Simulation summary

- pašavaite (Pd₃Pb₂Te₂), r2SCAN-relaxed structure, a < c < b: DFT-PBEsol product of bulk resistivity and electron mean free path for current along a, with constant mean free path 29.4 ×10⁻¹⁶ Ω m², ρλ along the b axis at constant λ 27.4 ×10⁻¹⁶ Ω m², (ρ₀λ)_c, constant mean free path 48.9 ×10⁻¹⁶ Ω m², resistivity-mean free path product ρλ in the constant-λ approximation (from the orientationally averaged conductivity) 33.0 ×10⁻¹⁶ Ω m²